At the GGA-PBEsol level, the band of the O-H stretch of OH bonded to Hf (the higher in wavenumber of 2 such; one mode per cell) at the reacting site after the step Hf-O-H* + SiH(NMe2)3 → Hf-O-SiH(NMe2)2* + HNMe2 (earlier: HfCl4 binds at O-H and loses Cl as HCl, then H2O replaces the grafted group's Cl with OH, releasing HCl (three times)) on α-cristobalite SiO2(101) with a single-silanol density of 4.9 nm⁻² (1.6 nm² cell) (remark: such values missed their lab check in r2SCAN+rVV10; the product may have lower forms) shows an ω_harm of 3787 1/cm.